Q: What does HSE06 on r2SCAN geometries give for the F-43m GaAs host with boron incorporated at 3.12% of the gallium lattice positions (6.9×10²⁰ cm⁻³) (periodic charge-neutral doping, pristine r2SCAN lattice constants, SOC not included) (remark: not checked against measurements)?
A: The change in VBM energy due to doping, with the host atom cores as reference is 0.001 eV, the spectral weight retained by the valence band edge is 98 %, the B share of the VB edge is 0.5 %, the ΔE_C on doping (host-core aligned) is -0.106 eV, the remaining spectral weight at the bottom of the conduction band is 89 % and the B-projected weight of the conduction-band edge is 3.3 %.

Q: What does PBEsol on rescaled r2SCAN geometries give for an extra He atom in amorphous WSi2 (mean over cells, most stable site half filled in equilibrium with ideal He gas) (remark: not checked against measurements; a most stable site has a host atom moved to another place, and a lower one may have been missed; a learned potential made the glass)?
A: The base-10 logarithm of the gas pressure in bar at 25 °C is 26.5, the base-10 logarithm of the gas pressure in bar at 100 °C is 22.4 and the base-10 logarithm of the gas pressure in bar at 400 °C is 15.1.

Task: estimate the RPBE + defect scattering theory result for C on Si's site near Si on Ti's site in hexagonal Ti5Si3 in P6_3/mcm (substituting one 4d Ti atom) (remark: not checked against measurements; only the initial slope, as a whole at.% may add far less; probably only metastable against splitting into two defects).
Answer: direction-averaged residual resistivity per atomic percent in the dilute limit 113 μΩ cm per at.%

Q: What does HSE06 give for N on O's site near the interface of amorphous HfO2 on amorphous InGa3Zn2O8 (2.3 Å into the amorphous InGa3Zn2O8 from interface 1, at a site bonded to 2 Ga + 1 In, Fermi level at the VBM of amorphous InGa3Zn2O8, against N2 molecules and O2 molecules) (remark: one site in one model; includes a wider rearrangement of the stack; not checked against measurements)?
A: The E^f (q = 0) is 4.28 eV.

Task: estimate the rev-vdW-DF2 result for the reaction 2 HfCp2Cl2(g) + 1/2 H2(g) + 2 SiH4(g) → HfSi2(s) + HfCl4(g) + 17/2 C2H2(g) + 3 CH4(g) (remark: this method missed its lab check, putting depositions too far uphill).
Answer: ZPE-uncorrected reaction energy (electronic energies only) 17.14 eV, reaction free energy at 200 °C with each gas at 1 bar 10.36 eV, reaction free energy at 300 °C with each gas at 1 bar 9.01 eV and reaction free energy at 400 °C with each gas at 1 bar 7.65 eV

Task: estimate the HISS result for a C(O) center in ordered Hf0.5Zr0.5O2 in Pc (O site, 2 Hf + 2 Zr neighbours at a mean 2.19 Å, net moment 1 μB at charge -1 and 0 μB at charge -2) (remark: one charge is never the lowest (negative U); such values missed their lab check).
Answer: PL band width W(0 K) for electron capture by the -1 state 0.52 eV

Task: estimate the LAK on r2SCAN geometries result for an In atom (bonded to 5 O; to 6 O without the defect; 2.36 Å from the defect) at an O vacancy holding one H (charge +1; as H on metal; the missing O was bonded to 2 In and 2 Zn; nearest metals Zn at 1.9 Å, Zn at 2.0 Å, In at 2.2 Å, In at 2.4 Å and Ga at 3.3 Å) in amorphous oxide with a metal composition of In:Ga:Zn = 5:1:3 (remark: such values missed their lab check, which had only other elements; a learned potential made the glass; the sign means little, as η is near 1).
Answer: ¹¹⁵In quadrupolar coupling constant C_Q 186 MHz

Task: estimate the r2SCAN+rVV10 result for the reaction Si-O + H2 → Si-H + H-O of one molecule with one Si-O bond in SiOₓ glass (x = 1.5, simulated as Si44O66) (at one 1.62 Å bond picked as typical, with the attacked Si bonded to 3 O and 1 Si, and the leaving O to 2 Si at an angle of 148° to the bond, before the molecule comes) (remark: the glass is a bond-switching model).
Answer: partial charge of the attacked silicon from Bader analysis 2.52 e and Bader charge q(O) of the leaving atom -1.63 e